crystal  case  method  remark  enthalpy of activation at 298 K (doublet pathway, from separated reactants) [kJ/mol]
the gas-phase abstraction Ni(tmeda)Cl2 + OH → Ni(CH3N(CH2)CH2CH2N(CH3)CH3)Cl2 + H2O  tmeda: tetramethylethylenediamine  ωB97M-V//ωB97X-D3(BJ) (ωB97X-V for some structures)  this method missed its lab check on activation energies; spin-contaminated  35.3